| Formula | Space group | Case | Method | Remark | Result |
|---|---|---|---|---|---|
| Ba2MgIrO6 | Fm-3m, cubic | Sr_{Mg} center, 1-in-4 replacement | PBEsol | not the ground state; doubtful: the cells may be in different spin or electronic states, so their differences needn't come from the stated change | total spin magnetic moment of the cell 0.001 μB |
| LuGe2TaO8 | I-4, tetragonal | V_{Ge}^{×} center (site 2 of 2), supercell of 24 atoms | LDA | - | total spin magnetic moment of the cell 4 μB; maximum atom-resolved spin moment 0.430 μB |
| Sc4In2AlN7 | Cm, monoclinic | V_{In}^{×} center (site 2 of 2), supercell of 42 atoms | r2SCAN+D3(BJ)-ATM | doubtful: the moment doesn't fit the electron count, so bands are partly filled on this k-mesh | total spin magnetic moment of the cell 2.259 μB; maximum atom-resolved spin moment 0.461 μB |
| SiN2 | Pa-3, cubic | Ru_{Si} center, 6.25% Ru doping | PBEsol | - | total spin magnetic moment of the cell 1.998 μB; maximum atom-resolved spin moment 1.069 μB |
| SiC (silicon carbide) | - | P_{Si} center in a sheet, 6.25% P doping | WC | - | total spin magnetic moment of the cell 0.998 μB; maximum atom-resolved spin moment 0.166 μB |
| gamma-nickel orthosilicate | - | Rh_{Ni} center, 1-in-16 replacement | vdW-DF-C09 | - | total spin magnetic moment of the cell 29 μB; maximum atom-resolved spin moment 1.538 μB |
| GaS | R-3m | Ru substituting for Ga, 1 in 14 | rVV10 | - | total spin magnetic moment of the cell 1 μB; maximum atom-resolved spin moment 0.532 μB |
| beta-MgMoO4 | C2/m | Au substituting for Mo (site 1 of 2), 1 in 4 | AM05 | - | total spin magnetic moment of the cell 3 μB; maximum atom-resolved spin moment 0.613 μB |